Crystal	Space group	Functional	Spin magnetisation [T]
CsNaTcF6	P-31c	r2SCAN+SOC	0.19
rhombohedral CoNiCu2	R3m	r2SCAN+SOC	0.65
tetragonal Zr5MnRu4	P4/mmm	r2SCAN+SOC	0.15
LaCo3Zn2	P6/mmm	r2SCAN+SOC	0.51
cubic YNi4Pt	F-43m	r2SCAN+SOC	0.30
rhombohedral Y2Co3Ni	R-3m	r2SCAN+SOC	0.39
Co2TaGa	Fm-3m	r2SCAN+SOC	0.45
cubic HfNi5	F-43m	r2SCAN+SOC	0.22